{"compound": "amorphous InGaZnO4 of low density (5.53 g/cm³)", "system": "O atom (bonded to 2 In and 1 Zn; 3.32 Å from the defect) at an O vacancy with one H 2.5 Å away (charge -1; as H on metal; the missing O was bonded to 4 In; the metals nearest to the vacant site are In at 1.9 Å, In at 2.0 Å, In at 2.5 Å, In at 2.7 Å and Ga at 3.6 Å)", "method": "r2SCAN", "remark": "not checked against measurements; a learned potential made the glass; metals trap two of the electrons, and in HSE06 such forms are almost never as stable as charge +1; includes a lasting rearrangement of the glass; without the cell's charged background, about 0.2 eV higher per unit of positive charge; with the core hole its sign may differ", "O 1s binding energy shift in the initial-state approximation, relative to the O mean in the pristine film [eV]": -0.46, "O 1s binding energy shift in the initial-state approximation, relative to the same atom without the defect [eV]": -0.21}
{"compound": "amorphous oxide with a metal composition of In:Ga:Zn = 2:1:2", "system": "O atom (bonded to 1 In, 1 Ga and 2 Zn; 3.20 Å from the defect) at an O vacancy (charge 0; the missing O was bonded to 2 Ga and 1 Zn; nearest metals Ga at 1.3 Å, Zn at 1.9 Å, Ga at 2.7 Å, Zn at 2.8 Å and In at 3.4 Å)", "method": "r2SCAN", "remark": "not checked against measurements; a learned potential made the glass; includes a lasting rearrangement of the glass; with the core hole its sign may differ", "O 1s binding energy shift in the initial-state approximation, relative to the O mean in the pristine film [eV]": 0.26, "O 1s binding energy shift in the initial-state approximation, relative to the same atom without the defect [eV]": -0.07}